Calculations on Sn3TiO8 [C2/m, No. 12] (temperature: 300) with Boltzmann equation in PET-MAD, on a structure that the potential relaxed and DFT didn't yield a coherence fraction κC/κL at 300 K (MLIP, BTE) of 2.00 %, a four-phonon scattering fraction for heat-carrying phonons at 300 K (BTE, MLIP) of 4.0 %, a phonon mean free path at 50% cumulative lattice thermal conductivity at 300 K (BTE, machine-learning potential) of 58.6 nm, a MLIP lattice thermal conductivity in the a direction at 300 K from the phonon BTE of 18.50 W/(m·K), a MLIP-based phonon thermal conductivity in the b direction at 300 K from Boltzmann transport theory of 24.54 W/(m·K) and a κL along c at 300 K (MLIP-BTE) of 18.03 W/(m·K).

Calculations on V2ZnMg2O8 [I-4, No. 82] (temperature: 300) with Boltzmann equation in PET-MAD, on a structure that the potential relaxed and DFT didn't yield a coherence fraction κC/κL at 300 K (MLIP, BTE) of 52.47 %, a four-phonon scattering fraction for heat-carrying phonons at 300 K (BTE, MLIP) of 8.8 %, a phonon mean free path at 50% cumulative lattice thermal conductivity at 300 K (BTE, machine-learning potential) of 6.5 nm, a MLIP lattice thermal conductivity in the a direction at 300 K from the phonon BTE of 1.72 W/(m·K), a MLIP-based phonon thermal conductivity in the b direction at 300 K from Boltzmann transport theory of 1.72 W/(m·K) and a κL along c at 300 K (MLIP-BTE) of 1.05 W/(m·K).

With Boltzmann equation in PET-MAD, on a structure that the potential relaxed and DFT didn't, we obtain for CdZnTeS [R3m] (temperature: 300) a coherence fraction κC/κL at 300 K (MLIP, BTE) of 0.56 %, a four-phonon scattering fraction for heat-carrying phonons at 300 K (BTE, MLIP) of 22.5 %, a phonon mean free path at 50% cumulative lattice thermal conductivity at 300 K (BTE, machine-learning potential) of 140.2 nm, a MLIP lattice thermal conductivity in the a direction at 300 K from the phonon BTE of 11.32 W/(m·K), a MLIP-based phonon thermal conductivity in the b direction at 300 K from Boltzmann transport theory of 11.32 W/(m·K) and a κL along c at 300 K (MLIP-BTE) of 8.78 W/(m·K).

Calculations on ordered Sn0.5Ge0.5O2 [Cmmm, No. 65] (temperature: 300, grain: 20) with Boltzmann equation in PET-MAD, on a structure that the potential relaxed and DFT didn't yield a coherence fraction κC/κL at 300 K (MLIP, BTE) of 0.72 %, a four-phonon scattering fraction for heat-carrying phonons at 300 K (BTE, MLIP) of 3.6 %, a phonon mean free path at 50% cumulative lattice thermal conductivity at 300 K (BTE, machine-learning potential) of 65.5 nm, a MLIP lattice thermal conductivity in the a direction at 300 K from the phonon BTE of 35.58 W/(m·K), a MLIP-based phonon thermal conductivity in the b direction at 300 K from Boltzmann transport theory of 23.34 W/(m·K) and a κL along c at 300 K (MLIP-BTE) of 37.06 W/(m·K).

Calculations on Sn4Ag3NaSi6As12 [R3m, No. 160] (temperature: 300) with Boltzmann equation in PET-MAD, on a structure that the potential relaxed and DFT didn't yield a coherence fraction κC/κL at 300 K (MLIP, BTE) of 16.37 %, a four-phonon scattering fraction for heat-carrying phonons at 300 K (BTE, MLIP) of 9.7 %, a phonon mean free path at 50% cumulative lattice thermal conductivity at 300 K (BTE, machine-learning potential) of 26.7 nm, a MLIP lattice thermal conductivity in the a direction at 300 K from the phonon BTE of 1.16 W/(m·K), a MLIP-based phonon thermal conductivity in the b direction at 300 K from Boltzmann transport theory of 1.16 W/(m·K) and a κL along c at 300 K (MLIP-BTE) of 0.86 W/(m·K).

Calculations on BeOsSi [Fdd2, No. 43] (temperature: 300) with Boltzmann equation in PET-MAD, on a structure that the potential relaxed and DFT didn't yield a coherence fraction κC/κL at 300 K (MLIP, BTE) of 1.01 %, a four-phonon scattering fraction for heat-carrying phonons at 300 K (BTE, MLIP) of 3.1 %, a phonon mean free path at 50% cumulative lattice thermal conductivity at 300 K (BTE, machine-learning potential) of 67.9 nm, a MLIP lattice thermal conductivity in the a direction at 300 K from the phonon BTE of 20.70 W/(m·K), a MLIP-based phonon thermal conductivity in the b direction at 300 K from Boltzmann transport theory of 22.22 W/(m·K) and a κL along c at 300 K (MLIP-BTE) of 16.37 W/(m·K).

Calculations on BaSiO3 (barium metasilicate) [C2/c, No. 15] (temperature: 300) with Boltzmann equation in PET-MAD, on a structure that the potential relaxed and DFT didn't yield a coherence fraction κC/κL at 300 K (MLIP, BTE) of 8.15 %, a four-phonon scattering fraction for heat-carrying phonons at 300 K (BTE, MLIP) of 5.4 %, a phonon mean free path at 50% cumulative lattice thermal conductivity at 300 K (BTE, machine-learning potential) of 31.5 nm, a MLIP lattice thermal conductivity in the a direction at 300 K from the phonon BTE of 2.34 W/(m·K), a MLIP-based phonon thermal conductivity in the b direction at 300 K from Boltzmann transport theory of 2.42 W/(m·K) and a κL along c at 300 K (MLIP-BTE) of 2.59 W/(m·K).

With Boltzmann equation in PET-OMat, on a structure that the potential relaxed and DFT didn't, we obtain for Al2MnMgO6 [R3, No. 146] (temperature: 300) a coherence fraction κC/κL at 300 K (MLIP, BTE) of 2.01 %, a four-phonon scattering fraction for heat-carrying phonons at 300 K (BTE, MLIP) of 3.2 %, a phonon mean free path at 50% cumulative lattice thermal conductivity at 300 K (BTE, machine-learning potential) of 40.0 nm, a MLIP lattice thermal conductivity in the a direction at 300 K from the phonon BTE of 18.48 W/(m·K), a MLIP-based phonon thermal conductivity in the b direction at 300 K from Boltzmann transport theory of 18.48 W/(m·K) and a κL along c at 300 K (MLIP-BTE) of 17.30 W/(m·K).

Calculations on Cu2TlSbS4 [Ama2, No. 40] (temperature: 300) with Boltzmann equation in PET-MAD, on a structure that the potential relaxed and DFT didn't yield a coherence fraction κC/κL at 300 K (MLIP, BTE) of 20.43 %, a four-phonon scattering fraction for heat-carrying phonons at 300 K (BTE, MLIP) of 15.3 %, a phonon mean free path at 50% cumulative lattice thermal conductivity at 300 K (BTE, machine-learning potential) of 23.7 nm, a MLIP lattice thermal conductivity in the a direction at 300 K from the phonon BTE of 0.76 W/(m·K), a MLIP-based phonon thermal conductivity in the b direction at 300 K from Boltzmann transport theory of 0.59 W/(m·K) and a κL along c at 300 K (MLIP-BTE) of 0.61 W/(m·K).

With Boltzmann equation in PET-MAD, on a structure that the potential relaxed and DFT didn't, we obtain for Al2BeS4 [Fd-3m, No. 227] (temperature: 300, grain: 20) a coherence fraction κC/κL at 300 K (MLIP, BTE) of 4.03 %, a four-phonon scattering fraction for heat-carrying phonons at 300 K (BTE, MLIP) of 3.6 %, a phonon mean free path at 50% cumulative lattice thermal conductivity at 300 K (BTE, machine-learning potential) of 46.8 nm, a MLIP lattice thermal conductivity in the a direction at 300 K from the phonon BTE of 12.91 W/(m·K), a MLIP-based phonon thermal conductivity in the b direction at 300 K from Boltzmann transport theory of 12.91 W/(m·K) and a κL along c at 300 K (MLIP-BTE) of 12.91 W/(m·K).

With Boltzmann equation in PET-MAD, on a structure that the potential relaxed and DFT didn't, we obtain for V3NbP4O20 [C2, No. 5] (temperature: 300) a coherence fraction κC/κL at 300 K (MLIP, BTE) of 6.90 %, a four-phonon scattering fraction for heat-carrying phonons at 300 K (BTE, MLIP) of 6.3 %, a phonon mean free path at 50% cumulative lattice thermal conductivity at 300 K (BTE, machine-learning potential) of 38.8 nm, a MLIP lattice thermal conductivity in the a direction at 300 K from the phonon BTE of 9.57 W/(m·K), a MLIP-based phonon thermal conductivity in the b direction at 300 K from Boltzmann transport theory of 3.11 W/(m·K) and a κL along c at 300 K (MLIP-BTE) of 8.74 W/(m·K).

With Boltzmann equation in PET-MAD, on a structure that the potential relaxed and DFT didn't, we obtain for RhNbO4 [I41md] (temperature: 300) a coherence fraction κC/κL at 300 K (MLIP, BTE) of 6.37 %, a four-phonon scattering fraction for heat-carrying phonons at 300 K (BTE, MLIP) of 8.8 %, a phonon mean free path at 50% cumulative lattice thermal conductivity at 300 K (BTE, machine-learning potential) of 32.9 nm, a MLIP lattice thermal conductivity in the a direction at 300 K from the phonon BTE of 8.61 W/(m·K), a MLIP-based phonon thermal conductivity in the b direction at 300 K from Boltzmann transport theory of 8.61 W/(m·K) and a κL along c at 300 K (MLIP-BTE) of 9.99 W/(m·K).

Calculations on RaSe (radium selenide) [Fm-3m, No. 225] (temperature: 300) with Boltzmann equation in PET-MAD, on a structure that the potential relaxed and DFT didn't yield a coherence fraction κC/κL at 300 K (MLIP, BTE) of 4.64 %, a four-phonon scattering fraction for heat-carrying phonons at 300 K (BTE, MLIP) of 18.1 %, a phonon mean free path at 50% cumulative lattice thermal conductivity at 300 K (BTE, machine-learning potential) of 9.5 nm, a MLIP lattice thermal conductivity in the a direction at 300 K from the phonon BTE of 1.37 W/(m·K), a MLIP-based phonon thermal conductivity in the b direction at 300 K from Boltzmann transport theory of 1.37 W/(m·K) and a κL along c at 300 K (MLIP-BTE) of 1.37 W/(m·K).

Calculations on MoMgBa2O6 [Fm-3m, No. 225] (temperature: 300) with Boltzmann equation in PET-MAD, on a structure that the potential relaxed and DFT didn't yield a coherence fraction κC/κL at 300 K (MLIP, BTE) of 4.09 %, a four-phonon scattering fraction for heat-carrying phonons at 300 K (BTE, MLIP) of 4.7 %, a phonon mean free path at 50% cumulative lattice thermal conductivity at 300 K (BTE, machine-learning potential) of 29.4 nm, a MLIP lattice thermal conductivity in the a direction at 300 K from the phonon BTE of 7.41 W/(m·K), a MLIP-based phonon thermal conductivity in the b direction at 300 K from Boltzmann transport theory of 7.41 W/(m·K) and a κL along c at 300 K (MLIP-BTE) of 7.41 W/(m·K).

With Boltzmann equation in PET-MAD, on a structure that the potential relaxed and DFT didn't, we obtain for SiB4CP4 [R3m, No. 160] (temperature: 300) a coherence fraction κC/κL at 300 K (MLIP, BTE) of 0.16 %, a four-phonon scattering fraction for heat-carrying phonons at 300 K (BTE, MLIP) of 2.1 %, a phonon mean free path at 50% cumulative lattice thermal conductivity at 300 K (BTE, machine-learning potential) of 573.6 nm, a MLIP lattice thermal conductivity in the a direction at 300 K from the phonon BTE of 371.32 W/(m·K), a MLIP-based phonon thermal conductivity in the b direction at 300 K from Boltzmann transport theory of 371.32 W/(m·K) and a κL along c at 300 K (MLIP-BTE) of 305.08 W/(m·K).

With Boltzmann equation in PET-MAD, on a structure that the potential relaxed and DFT didn't, we obtain for Mg2SeS [R-3m] (temperature: 300) a coherence fraction κC/κL at 300 K (MLIP, BTE) of 4.30 %, a four-phonon scattering fraction for heat-carrying phonons at 300 K (BTE, MLIP) of 11.7 %, a phonon mean free path at 50% cumulative lattice thermal conductivity at 300 K (BTE, machine-learning potential) of 13.7 nm, a MLIP lattice thermal conductivity in the a direction at 300 K from the phonon BTE of 5.07 W/(m·K), a MLIP-based phonon thermal conductivity in the b direction at 300 K from Boltzmann transport theory of 5.07 W/(m·K) and a κL along c at 300 K (MLIP-BTE) of 5.16 W/(m·K).

Calculations on AgCaP [P-62m, No. 189] (temperature: 300) with Boltzmann equation in PET-MAD, on a structure that the potential relaxed and DFT didn't yield a coherence fraction κC/κL at 300 K (MLIP, BTE) of 9.53 %, a four-phonon scattering fraction for heat-carrying phonons at 300 K (BTE, MLIP) of 11.6 %, a phonon mean free path at 50% cumulative lattice thermal conductivity at 300 K (BTE, machine-learning potential) of 27.6 nm, a MLIP lattice thermal conductivity in the a direction at 300 K from the phonon BTE of 2.25 W/(m·K), a MLIP-based phonon thermal conductivity in the b direction at 300 K from Boltzmann transport theory of 2.25 W/(m·K) and a κL along c at 300 K (MLIP-BTE) of 2.60 W/(m·K).

Calculations on CdSiAs2 (cadmium silicon arsenide) [I-42d, No. 122] (temperature: 300) with Boltzmann equation in PET-MAD, on a structure that the potential relaxed and DFT didn't yield a coherence fraction κC/κL at 300 K (MLIP, BTE) of 1.35 %, a four-phonon scattering fraction for heat-carrying phonons at 300 K (BTE, MLIP) of 11.2 %, a phonon mean free path at 50% cumulative lattice thermal conductivity at 300 K (BTE, machine-learning potential) of 249.7 nm, a MLIP lattice thermal conductivity in the a direction at 300 K from the phonon BTE of 8.96 W/(m·K), a MLIP-based phonon thermal conductivity in the b direction at 300 K from Boltzmann transport theory of 8.96 W/(m·K) and a κL along c at 300 K (MLIP-BTE) of 8.45 W/(m·K).

As measured, Bi2Se3 (R-3m) has a thermal conductivity of 2.5 W/(m K) (in the basal plane, 300 K) and a thermal conductivity of 2.4 W/(m K) (tetradymite, 300 K). With Boltzmann equation in PET-MAD, on a structure that the potential relaxed and DFT didn't, we obtain for Bi2Se3 [R-3m] (temperature: 300, grain: 50) a coherence fraction κC/κL at 300 K (MLIP, BTE) of 8.05 %, a four-phonon scattering fraction for heat-carrying phonons at 300 K (BTE, MLIP) of 8.3 %, a phonon mean free path at 50% cumulative lattice thermal conductivity at 300 K (BTE, machine-learning potential) of 26.6 nm, a MLIP lattice thermal conductivity in the a direction at 300 K from the phonon BTE of 2.39 W/(m·K), a MLIP-based phonon thermal conductivity in the b direction at 300 K from Boltzmann transport theory of 2.39 W/(m·K) and a κL along c at 300 K (MLIP-BTE) of 0.77 W/(m·K).

Calculations on FeNiGe2P6 [C2] (temperature: 300) with Boltzmann equation in PET-MAD, on a structure that the potential relaxed and DFT didn't yield a coherence fraction κC/κL at 300 K (MLIP, BTE) of 0.75 %, a four-phonon scattering fraction for heat-carrying phonons at 300 K (BTE, MLIP) of 2.3 %, a phonon mean free path at 50% cumulative lattice thermal conductivity at 300 K (BTE, machine-learning potential) of 94.8 nm, a MLIP lattice thermal conductivity in the a direction at 300 K from the phonon BTE of 16.93 W/(m·K), a MLIP-based phonon thermal conductivity in the b direction at 300 K from Boltzmann transport theory of 14.68 W/(m·K) and a κL along c at 300 K (MLIP-BTE) of 9.65 W/(m·K).

Calculations on BeCl2 (beryllium chloride) [Pmc2_1, No. 26] (temperature: 300) with Boltzmann equation in PET-MAD, on a structure that the potential relaxed and DFT didn't yield a coherence fraction κC/κL at 300 K (MLIP, BTE) of 1.00 %, a four-phonon scattering fraction for heat-carrying phonons at 300 K (BTE, MLIP) of 9.0 %, a phonon mean free path at 50% cumulative lattice thermal conductivity at 300 K (BTE, machine-learning potential) of 19.3 nm, a MLIP lattice thermal conductivity in the a direction at 300 K from the phonon BTE of 20.00 W/(m·K), a MLIP-based phonon thermal conductivity in the b direction at 300 K from Boltzmann transport theory of 0.54 W/(m·K) and a κL along c at 300 K (MLIP-BTE) of 7.64 W/(m·K).

Calculations on ScLaP2O2N4 [C2/c, No. 15] (temperature: 300) with Boltzmann equation in PET-MAD, on a structure that the potential relaxed and DFT didn't yield a coherence fraction κC/κL at 300 K (MLIP, BTE) of 4.60 %, a four-phonon scattering fraction for heat-carrying phonons at 300 K (BTE, MLIP) of 2.3 %, a phonon mean free path at 50% cumulative lattice thermal conductivity at 300 K (BTE, machine-learning potential) of 43.5 nm, a MLIP lattice thermal conductivity in the a direction at 300 K from the phonon BTE of 7.23 W/(m·K), a MLIP-based phonon thermal conductivity in the b direction at 300 K from Boltzmann transport theory of 5.10 W/(m·K) and a κL along c at 300 K (MLIP-BTE) of 10.97 W/(m·K).

With Boltzmann equation in PET-MAD, on a structure that the potential relaxed and DFT didn't, we obtain for MoWRb2Sb2O12 [P4_1, No. 76] (temperature: 300) a coherence fraction κC/κL at 300 K (MLIP, BTE) of 55.00 %, a four-phonon scattering fraction for heat-carrying phonons at 300 K (BTE, MLIP) of 6.0 %, a phonon mean free path at 50% cumulative lattice thermal conductivity at 300 K (BTE, machine-learning potential) of 2.3 nm, a MLIP lattice thermal conductivity in the a direction at 300 K from the phonon BTE of 1.20 W/(m·K), a MLIP-based phonon thermal conductivity in the b direction at 300 K from Boltzmann transport theory of 1.20 W/(m·K) and a κL along c at 300 K (MLIP-BTE) of 1.38 W/(m·K).

With Boltzmann equation in PET-MAD, on a structure that the potential relaxed and DFT didn't, we obtain for Ir2MgSe2S2 [Imma, No. 74] (temperature: 300) a coherence fraction κC/κL at 300 K (MLIP, BTE) of 0.61 %, a four-phonon scattering fraction for heat-carrying phonons at 300 K (BTE, MLIP) of 3.0 %, a phonon mean free path at 50% cumulative lattice thermal conductivity at 300 K (BTE, machine-learning potential) of 202.7 nm, a MLIP lattice thermal conductivity in the a direction at 300 K from the phonon BTE of 18.52 W/(m·K), a MLIP-based phonon thermal conductivity in the b direction at 300 K from Boltzmann transport theory of 16.39 W/(m·K) and a κL along c at 300 K (MLIP-BTE) of 16.28 W/(m·K).

Calculations on Zn3P2O8 [P2_1/c, No. 14] (temperature: 300) with Boltzmann equation in PET-MAD, on a structure that the potential relaxed and DFT didn't yield a coherence fraction κC/κL at 300 K (MLIP, BTE) of 21.11 %, a four-phonon scattering fraction for heat-carrying phonons at 300 K (BTE, MLIP) of 9.1 %, a phonon mean free path at 50% cumulative lattice thermal conductivity at 300 K (BTE, machine-learning potential) of 12.1 nm, a MLIP lattice thermal conductivity in the a direction at 300 K from the phonon BTE of 2.35 W/(m·K), a MLIP-based phonon thermal conductivity in the b direction at 300 K from Boltzmann transport theory of 2.19 W/(m·K) and a κL along c at 300 K (MLIP-BTE) of 2.07 W/(m·K).

Calculations on Cu6TaNbTe8 [F-43m] (temperature: 300) with Boltzmann equation in PET-MAD, on a structure that the potential relaxed and DFT didn't yield a coherence fraction κC/κL at 300 K (MLIP, BTE) of 1.57 %, a four-phonon scattering fraction for heat-carrying phonons at 300 K (BTE, MLIP) of 12.9 %, a phonon mean free path at 50% cumulative lattice thermal conductivity at 300 K (BTE, machine-learning potential) of 118.3 nm, a MLIP lattice thermal conductivity in the a direction at 300 K from the phonon BTE of 5.40 W/(m·K), a MLIP-based phonon thermal conductivity in the b direction at 300 K from Boltzmann transport theory of 5.40 W/(m·K) and a κL along c at 300 K (MLIP-BTE) of 5.40 W/(m·K).

With Boltzmann equation in PET-MAD, on a structure that the potential relaxed and DFT didn't, we obtain for NbKO2 [P6_3/mmc, No. 194] (temperature: 300) a coherence fraction κC/κL at 300 K (MLIP, BTE) of 0.51 %, a four-phonon scattering fraction for heat-carrying phonons at 300 K (BTE, MLIP) of 11.5 %, a phonon mean free path at 50% cumulative lattice thermal conductivity at 300 K (BTE, machine-learning potential) of 35.5 nm, a MLIP lattice thermal conductivity in the a direction at 300 K from the phonon BTE of 38.44 W/(m·K), a MLIP-based phonon thermal conductivity in the b direction at 300 K from Boltzmann transport theory of 38.44 W/(m·K) and a κL along c at 300 K (MLIP-BTE) of 9.39 W/(m·K).

Calculations on Pt2TiO6 [C2/m] (temperature: 300) with Boltzmann equation in PET-MAD, on a structure that the potential relaxed and DFT didn't yield a coherence fraction κC/κL at 300 K (MLIP, BTE) of 1.12 %, a four-phonon scattering fraction for heat-carrying phonons at 300 K (BTE, MLIP) of 5.1 %, a phonon mean free path at 50% cumulative lattice thermal conductivity at 300 K (BTE, machine-learning potential) of 99.6 nm, a MLIP lattice thermal conductivity in the a direction at 300 K from the phonon BTE of 19.82 W/(m·K), a MLIP-based phonon thermal conductivity in the b direction at 300 K from Boltzmann transport theory of 50.57 W/(m·K) and a κL along c at 300 K (MLIP-BTE) of 14.97 W/(m·K).

With Boltzmann equation in PET-MAD, on a structure that the potential relaxed and DFT didn't, we obtain for CuBiO3 [Pnma, No. 62] (temperature: 300) a coherence fraction κC/κL at 300 K (MLIP, BTE) of 6.16 %, a four-phonon scattering fraction for heat-carrying phonons at 300 K (BTE, MLIP) of 11.6 %, a phonon mean free path at 50% cumulative lattice thermal conductivity at 300 K (BTE, machine-learning potential) of 23.8 nm, a MLIP lattice thermal conductivity in the a direction at 300 K from the phonon BTE of 2.66 W/(m·K), a MLIP-based phonon thermal conductivity in the b direction at 300 K from Boltzmann transport theory of 4.76 W/(m·K) and a κL along c at 300 K (MLIP-BTE) of 2.83 W/(m·K).

With Boltzmann equation in PET-MAD, on a structure that the potential relaxed and DFT didn't, we obtain for ZnMg2As2 [I4_1/acd, No. 142] (temperature: 300) a coherence fraction κC/κL at 300 K (MLIP, BTE) of 38.60 %, a four-phonon scattering fraction for heat-carrying phonons at 300 K (BTE, MLIP) of 11.5 %, a phonon mean free path at 50% cumulative lattice thermal conductivity at 300 K (BTE, machine-learning potential) of 25.9 nm, a MLIP lattice thermal conductivity in the a direction at 300 K from the phonon BTE of 0.98 W/(m·K), a MLIP-based phonon thermal conductivity in the b direction at 300 K from Boltzmann transport theory of 0.98 W/(m·K) and a κL along c at 300 K (MLIP-BTE) of 0.80 W/(m·K).

Calculations on ordered Sn0.375Ge0.125Si0.5 [P-43m, No. 215] (temperature: 300) with Boltzmann equation in PET-MAD, on a structure that the potential relaxed and DFT didn't yield a coherence fraction κC/κL at 300 K (MLIP, BTE) of 0.40 %, a four-phonon scattering fraction for heat-carrying phonons at 300 K (BTE, MLIP) of 15.9 %, a phonon mean free path at 50% cumulative lattice thermal conductivity at 300 K (BTE, machine-learning potential) of 754.0 nm, a MLIP lattice thermal conductivity in the a direction at 300 K from the phonon BTE of 48.46 W/(m·K), a MLIP-based phonon thermal conductivity in the b direction at 300 K from Boltzmann transport theory of 48.46 W/(m·K) and a κL along c at 300 K (MLIP-BTE) of 48.46 W/(m·K).

Calculations on CdCuGe3As5 [P1, No. 1] (temperature: 300) with Boltzmann equation in PET-MAD, on a structure that the potential relaxed and DFT didn't yield a coherence fraction κC/κL at 300 K (MLIP, BTE) of 1.39 %, a four-phonon scattering fraction for heat-carrying phonons at 300 K (BTE, MLIP) of 7.6 %, a phonon mean free path at 50% cumulative lattice thermal conductivity at 300 K (BTE, machine-learning potential) of 155.2 nm, a MLIP lattice thermal conductivity in the a direction at 300 K from the phonon BTE of 7.86 W/(m·K), a MLIP-based phonon thermal conductivity in the b direction at 300 K from Boltzmann transport theory of 7.94 W/(m·K) and a κL along c at 300 K (MLIP-BTE) of 7.84 W/(m·K).